DFT results

At the r2SCAN meta-GGA level, the (11-20) surface of TlBi2 (space group P6/mmm) (5.8 Å film) shows a work function of 3.7 eV.